DFT results

rearranged form of amorphous Si3N4 with NH2 and NH, then modified (added HCl: 5.2 per nm²), recoil ejection of NH4 from the surface, kick along the outward normal to the group NH4 as a whole, which has no covalent bonds to the surface and whose N lies 1.01 Å below the highest atom, 1.16 nm² cell at 0 K; r²SCAN (remark: a learned potential made the glass); mean N-H bond length within the group (before the kick) 1.05 Å; H-Cl distance at its nearest contact with the surface (before the kick) 1.92 Å; pre-recoil total Bader charge of the fragment 0.76 e; net atomic charge from Bader analysis of the N atom about to be kicked -1.31 e